| Compound | Theory | Remark | Result |
|---|---|---|---|
| a-InGaZnO (In:Ga:Zn = 5:1:3) with one O atom replaced by F | HISS | a learned potential made the glass; not checked against measurements; the sites that gave a value needn't be typical | standard deviation over sites of the reaction energy of filling the O vacancy (from ½F2, charge 0 when empty and +1 when filled, Fermi level at the conduction band minimum) 0.52 eV; standard deviation over sites of the reaction energy of filling the O vacancy (from ½F2, charge +2 when empty and +1 when filled, Fermi level at the conduction band minimum) 0.33 eV |
| a-InGaZnO (In:Ga:Zn = 3:2:1) with one O atom replaced by Cl | r2SCAN | a learned potential made the glass; not checked against measurements | standard deviation over sites of the reaction energy of filling the O vacancy (from ½Cl2, charge +2 when empty and +1 when filled, Fermi level at the conduction band minimum) 0.55 eV |
| chlorine substituting for oxygen in amorphous indium zinc oxide with In:Zn = 2:1 | HSE06 | a learned potential made the glass; not checked against measurements; the sites that gave a value needn't be typical | standard deviation over sites of the reaction energy of filling the O vacancy (from ½Cl2, charge 0 when empty and +1 when filled, Fermi level at the conduction band minimum) 0.27 eV |